{"compound": "C2Br3N", "space_group": "Cmc21", "system": "at 3 GPa", "method": "HSE06+D3", "calculated Eg^dir [eV]": 3.892, "hole effective mass (harmonic mean over directions) [m₀]": 1.209}
{"compound": "GaCoFeV", "space_group": "F4̄3m", "method": "MS1", "density of states within about 0.2 eV of the Fermi energy [states/eV per atom]": 0.494, "average vF [10⁵ m/s]": 2.108, "spin polarisation of the electronic states near the Fermi level [%]": 99.30, "largest local spin magnetic moment μ_spin [μ_B]": 0.812}